Calculated properties

C$_{6}$H$_{16}$Cu$_{2}$F$_{4}$N$_{2}$O$_{6}$P$_{2}$ [P2$_{1}$/c, no. 14] by r²SCAN+rVV10 → hole eff. mass (in-plane) 23 m₀, hole density-of-states effective mass 14 m₀, effective valence band density of states (300 K) 1.3e+21 cm^-3, energy offset ΔE to the next same-spin valence band 0.00 eV, absolute energy difference between the majority- and minority-spin VBMs 0.13 eV